At the r²SCAN level, GaBAs₂ (space group P3m1, trigonal) ((0001) in-plane biaxial strain of +2.4%, no out-of-plane cell relaxation) shows a strain energy per atom of 14.20 meV/atom and a mean in-plane stress (negative in compression) of 4.949 GPa.

According to HSE06+D3(BJ), ordered In₀.₂₅Al₀.₇₅Se (space group P6₃mc, hexagonal) (remark: without LO-TO splitting) has a highest phonon wavenumber at q = 0 (without LO–TO splitting) of 472 cm-1.